r²SCAN predicts that the (0 0 1) facet of monoclinic ZrTa₅Ru₆ in #10 (20.4 Å thin film) has an electron work function of 4.7 eV.